Relaxed structures from a DFT study of atomic N adsorbed on α-quartz SiO2(0001) with 9.7 F per nm²

They can include metastable forms and reference structures, such as a clean host or a free molecule. Learned potentials proposed many of the starting structures, and made any amorphous part.

A slab (F14H14NO70Si35, net moment 1 μB), relaxed in r2SCAN+rVV10 with the first 56 atoms held:
134
Lattice="12.8783 0 0 -6.4392 11.153 0 0 0 27" pbc="T T F"
O 4.898 0.035 5
H 0.004 0.703 5.009
O 0.299 1.628 5
H 8.283 2.296 5.009
O 8.578 3.221 5
H 3.683 3.89 5.009
O 3.978 4.815 5
H -0.916 5.483 5.009
O -0.621 6.408 5
H 7.363 7.076 5.009
O 7.658 8.001 5
H 2.764 8.669 5.009
O 3.058 9.595 5
H -1.836 10.263 5.009
H 6.634 0.006 5.192
H 2.035 1.599 5.192
H 10.314 3.192 5.192
H 5.714 4.786 5.192
H 1.115 6.379 5.192
H -3.485 7.972 5.192
H 4.794 9.565 5.192
O 7.541 0.274 5.441
O 2.942 1.867 5.441
O -1.658 3.46 5.441
O 6.621 5.053 5.441
O 2.022 6.647 5.441
O -2.578 8.24 5.441
O 5.701 9.833 5.441
Si 4.106 0.968 6.098
Si -0.493 2.562 6.098
Si 7.786 4.155 6.098
Si 3.187 5.748 6.098
Si -1.413 7.341 6.098
Si 6.866 8.935 6.098
Si 2.267 10.528 6.098
O 9.677 0.513 6.697
O 5.077 2.107 6.697
O 0.478 3.7 6.697
O 8.757 5.293 6.697
O 4.157 6.887 6.697
O -0.442 8.48 6.697
O -5.042 10.073 6.697
O -0.869 1.538 7.291
O 7.41 3.131 7.291
O 2.81 4.724 7.291
O -1.789 6.317 7.291
O 6.49 7.911 7.291
O 1.891 9.504 7.291
O -2.709 11.097 7.291
Si 10.744 0.739 7.89
Si 6.144 2.333 7.89
Si 1.545 3.926 7.89
Si -3.054 5.519 7.89
Si 5.224 7.113 7.89
Si 0.625 8.706 7.89
Si -3.974 10.299 7.89
O 6.711 0.926 8.436
O 2.046 2.522 8.509
O 10.309 4.107 8.495
O 5.703 5.698 8.501
O 1.108 7.296 8.502
O -3.473 8.894 8.498
O 4.806 10.486 8.502
O 10.026 1.571 9.075
O 5.45 3.157 9.097
O 0.831 4.759 9.075
O 9.118 6.367 9.079
O 4.52 7.952 9.081
O -0.075 9.553 9.076
O -4.674 11.139 9.085
Si -0.095 11.062 9.632
Si 1.702 1.476 9.695
Si 9.966 3.063 9.68
Si 5.383 4.657 9.697
Si 0.774 6.247 9.687
Si -3.8 7.859 9.698
Si 4.465 9.444 9.69
O 4.864 0.276 10.148
O 0.231 1.742 10.295
O 8.498 3.326 10.291
O 3.914 4.899 10.316
O -0.693 6.495 10.304
O 7.624 8.163 10.325
O 2.993 9.718 10.292
O 7.384 0.088 10.853
O 2.772 1.648 10.903
O -1.831 3.24 10.864
O 6.47 4.854 10.876
O 1.86 6.423 10.868
O -2.713 8.028 10.877
O 5.54 9.616 10.884
Si 4.152 0.989 11.398
Si -0.517 2.548 11.482
Si 7.774 4.132 11.493
Si 3.155 5.705 11.499
Si -1.414 7.316 11.499
Si 6.836 8.904 11.525
Si 2.256 10.54 11.476
O 9.667 0.527 12.076
O 5.036 2.115 12.126
O 0.43 3.707 12.079
O 8.763 5.247 12.111
O 4.114 6.841 12.12
O -0.415 8.432 12.094
O -5.146 10.015 12.285
O -2.527 10.858 12.407
O -0.876 1.525 12.678
O 7.384 3.111 12.679
O 2.76 4.692 12.691
O -1.804 6.316 12.704
O 6.456 7.821 12.661
O 1.876 9.543 12.681
Si 10.784 0.646 13.231
Si -2.977 5.372 13.245
Si 0.697 8.618 13.242
Si 6.177 2.234 13.262
Si 1.495 3.898 13.271
Si 5.246 6.963 13.255
N 3.336 0.077 13.631
F 6.729 0.81 13.632
F 10.503 3.955 13.576
F 1.312 7.229 13.646
F 4.878 10.371 13.621
F 5.788 5.543 13.655
Si -4.333 9.974 13.683
F 1.962 2.503 13.811
F -3.64 8.568 13.845
F 10.163 1.276 14.518
F 0.827 4.656 14.463
F 4.656 7.62 14.543
F 0.05 9.233 14.523
F 5.588 2.87 14.557
F 9.286 5.915 14.572
F -5.275 10.22 14.906

A slab (F14H14NO70Si35, net moment 1 μB), relaxed in r2SCAN+rVV10 with the first 56 atoms held:
134
Lattice="12.8783 0 0 -6.4392 11.153 0 0 0 27" pbc="T T F"
O 4.898 0.035 5
H 0.004 0.703 5.009
O 0.299 1.628 5
H 8.283 2.296 5.009
O 8.578 3.221 5
H 3.683 3.89 5.009
O 3.978 4.815 5
H -0.916 5.483 5.009
O -0.621 6.408 5
H 7.363 7.076 5.009
O 7.658 8.001 5
H 2.764 8.669 5.009
O 3.058 9.595 5
H -1.836 10.263 5.009
H 6.634 0.006 5.192
H 2.035 1.599 5.192
H 10.314 3.192 5.192
H 5.714 4.786 5.192
H 1.115 6.379 5.192
H -3.485 7.972 5.192
H 4.794 9.565 5.192
O 7.541 0.274 5.441
O 2.942 1.867 5.441
O -1.658 3.46 5.441
O 6.621 5.053 5.441
O 2.022 6.647 5.441
O -2.578 8.24 5.441
O 5.701 9.833 5.441
Si 4.106 0.968 6.098
Si -0.493 2.562 6.098
Si 7.786 4.155 6.098
Si 3.187 5.748 6.098
Si -1.413 7.341 6.098
Si 6.866 8.935 6.098
Si 2.267 10.528 6.098
O 9.677 0.513 6.697
O 5.077 2.107 6.697
O 0.478 3.7 6.697
O 8.757 5.293 6.697
O 4.157 6.887 6.697
O -0.442 8.48 6.697
O -5.042 10.073 6.697
O -0.869 1.538 7.291
O 7.41 3.131 7.291
O 2.81 4.724 7.291
O -1.789 6.317 7.291
O 6.49 7.911 7.291
O 1.891 9.504 7.291
O -2.709 11.097 7.291
Si 10.744 0.739 7.89
Si 6.144 2.333 7.89
Si 1.545 3.926 7.89
Si -3.054 5.519 7.89
Si 5.224 7.113 7.89
Si 0.625 8.706 7.89
Si -3.974 10.299 7.89
O 6.644 0.919 8.48
O 2.018 2.51 8.499
O 10.325 4.109 8.491
O 5.715 5.699 8.488
O 1.118 7.293 8.485
O -3.478 8.887 8.489
O 4.805 10.483 8.493
O 10.053 1.579 9.089
O 5.446 3.167 9.086
O 0.85 4.763 9.087
O 9.125 6.356 9.086
O 4.533 7.951 9.087
O -0.072 9.54 9.086
O -4.677 11.128 9.087
Si 1.711 1.466 9.694
Si 10.007 3.074 9.689
Si 5.393 4.663 9.688
Si 0.803 6.26 9.688
Si -3.799 7.852 9.69
Si 4.482 9.444 9.689
Si -0.126 11.039 9.677
O 4.848 0.151 10.287
O 0.243 1.698 10.335
O 8.55 3.34 10.32
O 3.931 4.928 10.31
O -0.661 6.515 10.312
O 7.62 8.127 10.319
O 3.009 9.705 10.292
O 7.405 0.084 10.853
O 2.809 1.665 10.86
O -1.767 3.271 10.86
O 6.493 4.857 10.855
O 1.899 6.467 10.855
O -2.701 8.045 10.859
O 5.565 9.641 10.873
Si 4.121 0.966 11.482
Si -0.448 2.6 11.487
Si 7.797 4.163 11.493
Si 3.202 5.764 11.492
Si -1.398 7.34 11.493
Si 6.878 8.946 11.501
Si 2.272 10.528 11.469
O 9.708 0.508 12.061
O 5.108 2.095 12.077
O 0.599 3.674 12.066
O 8.763 5.305 12.098
O 4.192 6.905 12.068
O -0.42 8.474 12.096
O -5.036 10.09 12.112
O 7.416 3.154 12.691
O 2.827 4.795 12.714
O -1.788 6.335 12.692
O 6.498 7.945 12.706
O 1.895 9.539 12.685
O -2.687 11.096 12.671
N -0.898 1.655 12.9
Si 6.214 2.248 13.238
Si 5.295 7.029 13.235
Si 0.698 8.632 13.245
Si -3.892 10.213 13.244
Si 10.67 0.617 13.346
Si 1.696 3.786 13.257
Si -3.003 5.457 13.254
F 6.791 0.838 13.631
F 2.461 2.449 13.574
F 5.869 5.612 13.608
F 1.274 7.226 13.647
F -3.337 8.787 13.61
F 10.425 4.042 13.665
F 4.811 10.364 13.739
O -0.118 1.839 13.952
F 5.576 2.869 14.52
F 9.244 6.102 14.528
F 4.655 7.625 14.528
F 0.066 9.265 14.525
F -4.483 10.834 14.546
F 9.909 1.192 14.58
F 1.068 4.37 14.56

A slab (F14H14NO70Si35, net moment 3 μB), relaxed in r2SCAN+rVV10 with the first 56 atoms held:
134
Lattice="12.8783 0 0 -6.4392 11.153 0 0 0 27" pbc="T T F"
O 4.898 0.035 5
H 0.004 0.703 5.009
O 0.299 1.628 5
H 8.283 2.296 5.009
O 8.578 3.221 5
H 3.683 3.89 5.009
O 3.978 4.815 5
H -0.916 5.483 5.009
O -0.621 6.408 5
H 7.363 7.076 5.009
O 7.658 8.001 5
H 2.764 8.669 5.009
O 3.058 9.595 5
H -1.836 10.263 5.009
H 6.634 0.006 5.192
H 2.035 1.599 5.192
H 10.314 3.192 5.192
H 5.714 4.786 5.192
H 1.115 6.379 5.192
H -3.485 7.972 5.192
H 4.794 9.565 5.192
O 7.541 0.274 5.441
O 2.942 1.867 5.441
O -1.658 3.46 5.441
O 6.621 5.053 5.441
O 2.022 6.647 5.441
O -2.578 8.24 5.441
O 5.701 9.833 5.441
Si 4.106 0.968 6.098
Si -0.493 2.562 6.098
Si 7.786 4.155 6.098
Si 3.187 5.748 6.098
Si -1.413 7.341 6.098
Si 6.866 8.935 6.098
Si 2.267 10.528 6.098
O 9.677 0.513 6.697
O 5.077 2.107 6.697
O 0.478 3.7 6.697
O 8.757 5.293 6.697
O 4.157 6.887 6.697
O -0.442 8.48 6.697
O -5.042 10.073 6.697
O -0.869 1.538 7.291
O 7.41 3.131 7.291
O 2.81 4.724 7.291
O -1.789 6.317 7.291
O 6.49 7.911 7.291
O 1.891 9.504 7.291
O -2.709 11.097 7.291
Si 10.744 0.739 7.89
Si 6.144 2.333 7.89
Si 1.545 3.926 7.89
Si -3.054 5.519 7.89
Si 5.224 7.113 7.89
Si 0.625 8.706 7.89
Si -3.974 10.299 7.89
O 6.641 0.921 8.49
O 2.041 2.514 8.49
O 10.319 4.107 8.49
O 5.72 5.702 8.491
O 1.121 7.294 8.489
O -3.48 8.887 8.491
O 4.801 10.481 8.49
O 10.045 1.575 9.086
O 5.447 3.169 9.086
O 0.845 4.761 9.085
O 9.126 6.355 9.086
O 4.526 7.949 9.086
O -0.072 9.542 9.086
O -4.672 11.135 9.085
Si 1.715 1.478 9.687
Si 9.993 3.07 9.687
Si 5.394 4.664 9.687
Si 0.794 6.257 9.685
Si -3.805 7.85 9.688
Si 4.475 9.444 9.687
Si -0.124 11.038 9.687
O 4.849 0.15 10.301
O 0.249 1.742 10.302
O 8.528 3.337 10.304
O 3.926 4.925 10.299
O -0.672 6.522 10.3
O 7.608 8.114 10.307
O 3.01 9.709 10.303
O 7.404 0.077 10.865
O 2.804 1.67 10.865
O -1.795 3.263 10.865
O 6.481 4.857 10.867
O 1.882 6.448 10.864
O -2.715 8.043 10.866
O 5.566 9.639 10.864
Si 4.113 0.966 11.487
Si -0.487 2.56 11.488
Si 7.79 4.154 11.49
Si 3.191 5.744 11.485
Si -1.407 7.339 11.488
Si 6.871 8.933 11.491
Si 2.273 10.526 11.489
O 9.687 0.505 12.098
O 5.087 2.1 12.095
O 0.488 3.693 12.095
O 8.766 5.286 12.099
O 4.169 6.877 12.086
O -0.431 8.471 12.096
O -5.031 10.064 12.101
O -0.868 1.55 12.687
O 7.409 3.144 12.688
O 2.811 4.736 12.686
O -1.787 6.327 12.685
O 6.482 7.926 12.689
O 1.891 9.515 12.687
O -2.706 11.108 12.685
Si 10.81 0.652 13.244
Si 6.207 2.246 13.244
Si 1.609 3.838 13.242
Si -2.986 5.426 13.241
Si 5.276 7.033 13.245
Si 0.69 8.617 13.243
Si -3.906 10.21 13.244
F 6.775 0.833 13.639
F 2.177 2.425 13.638
F 10.461 4.011 13.628
F 1.258 7.204 13.638
F -3.334 8.798 13.637
F 4.94 10.393 13.64
F 5.844 5.626 13.659
F 10.183 1.278 14.531
F 5.579 2.872 14.529
F 0.982 4.464 14.528
F 9.273 6.046 14.535
F 4.621 7.668 14.513
F 0.062 9.242 14.529
F -4.527 10.84 14.532
N 7.35 8.119 15.798
